First-principles data

HSE06 on r2SCAN geometries run on amorphous In2O3, O atom (bonded to 4 In; 3.34 Å from the defect) at an O vacancy (charge 0; the missing O was bonded to 3 In; nearest metals In at 1.8 Å, In at 1.8 Å, In at 2.5 Å, In at 3.4 Å and In at 3.7 Å) (remark: such values missed their lab check; a learned potential made the glass) finished: nuclear quadrupole coupling constant C_Q of ¹⁷O = -2.02 MHz
HSE06 on r2SCAN geometries run on amorphous In-Ga-Zn oxide (In:Ga:Zn = 1:3:2), O atom (bonded to 2 In and 1 Ga; 3.37 Å from the defect) at interstitial H (charge +1; as a hydroxyl; nearest metals Zn at 2.5 Å, In at 2.7 Å, Zn at 2.8 Å, Ga at 3.0 Å and Zn at 3.0 Å) (remark: such values missed their lab check; a learned potential made the glass) finished: nuclear quadrupole coupling constant C_Q of ¹⁷O = 5.65 MHz